Computed values

Compound, Symmetry, Case, Functional, Remark, Result
In5Ga2PSb6, Cm, -, r2SCANh, -, calculated gap between the highest occupied and lowest unoccupied levels 0.176 eV
In2S2Se, R-3m, "sheet, 1 layer", r2SCAN+D4, -, valence band maximum below the vacuum level 6.87 eV
SrCa2Ga2, "P4/mbm, #127", -, MACE-MPA-0 (machine-learned potential), doubtful: it relaxed to a cell whose proportions differ from the given one's by over 8%, incompressibility 29 GPa
La4Ge2As, "I-42d, #122", "Al substituting for Ge, 1 of 8 replaced", PBEsol, -, substitutional energy 1.67 eV
Li2TlAsSe3S, "Cm, #8", -, PBEsol, -, CBM effective mass 0.85 m₀
FeCo7Ni2, "P3m1, #156", -, r²SCAN, -, electronic density of states near the Fermi level (within about 0.4 eV) 0.757 states/eV per atom; spin polarisation of the electronic states near the Fermi level -65.72 %; largest on-site spin moment 2.858 Bohr magnetons
PtAuAg2 (110) surface, "Pmm2, #25", 4.6 Å thin film, r²SCAN, -, WF 5.15 eV
ordered Ta0.5Nb0.5Co2Al, "P4/mmm, #123", -, LAK, -, net spin moment 0.50 Bohr magnetons per atom
FrTl3I4, Cmmm, "neutral Tl vacancy (site 1 of 2), 32-atom cell", r²SCAN, -, average outward movement of the atoms coordinating the defect site -0.021 Å; largest displacement magnitude among host-lattice atoms 0.137 Å
Nb2WMo, Fm-3m, -, r²SCAN, -, length of lattice vector a 6.449 Å; theoretical density 11.53 g/cm³; mean nearest-neighbor separation 2.792 Å; shortest interatomic contact 2.792 Å
In5Ga2Sb7, F222, "Cd substituting for In (site 2 of 3), 20% Cd", r²SCAN, -, electronic density of states near the Fermi level (within about 0.4 eV) 0.383 states/eV per atom
LaLuO2Bi2S4, Imma, -, mBEEF, doubtful: it includes the strain energy of another functional's geometry, LuOBiS2–LaOBiS2 mixing energy (P4/nmm endmembers as reference) 3.544 meV per atom
1T-TiTe2, -, "Ir substituting for Ti, 1 of 9 replaced", rVV10, -, electronic density of states near the Fermi level (within about 0.4 eV) 0.501 states/eV per atom
KBiSTe, "R3m, #160", -, HSE06, -, formation energy per atom -0.74 eV per atom
Zr2O, P-3m1, -, r²SCAN, -, atomic volume 16.1 Å^3/atom
Hf2NbVN4 (010) surface, "Cm, #8", 4.7 Å thin film, r2SCAN+D3(BJ), -, WF 3.55 eV
ordered WSe1.5Te0.5, "P2/m, #10", -, PET-OMAD-S+D3(BJ) (machine-learned potential), -, formation energy per atom -0.43 eV per atom
Nb8CuNi3Al12, "R-3m, #166", -, PET-OMat-S (machine-learned potential), -, incompressibility 148 GPa
Nb3MoCN2 (100) surface, "Immm, #71", 10.9 Å thin film, HISS, doubtful: it includes the strain energy of another functional's geometry, specific surface energy 1.87 J m⁻²
CaIrO3 (001) surface, "Pnma, #62", 7.9 Å thin film, SevenNet-l3i5 (machine-learned potential), -, specific surface energy 1.10 J m⁻²
Hf4ZrSc3Al12, "P1, #1", -, r²SCAN, -, calculated electronic band gap 0.00 eV
Cu2HfAs2, "P-3m1, #164", -, SG4, -, electronic density of states near the Fermi level (within about 0.4 eV) 0.197 states/eV per atom
Ca8RhAg2 (110) surface, "C2/m, #12", 10.0 Å thin film, r²SCAN, -, WF 2.70 eV
BaSnTi2O6, P4mm, "N substituting for O (site 4 of 4), 1 in 24", SevenNet-0 (machine-learned potential), -, substitutional energy 3.74 eV